DFT results

At the HSE06 level, Cr2ZrO8 (space group Pmn21) shows a high-frequency dielectric constant of 3.45, a refractive index (RI) of 1.86, a Δn of 0.107, a R (below Eg) of 0.090 and a high-frequency polarizability α∞ of 20.5 Å³ per formula unit.
According to r2SCAN+U, MnAs2O6 (space group P-31m) (at T = 300 K) has a cubic anharmonic force as a percentage of the harmonic force at classical thermal displacements of 11, a percentage contribution of four-phonon processes to the scattering of heat-carrying phonons of 6 and a percentage contribution of tunneling to thermal conductivity of 2.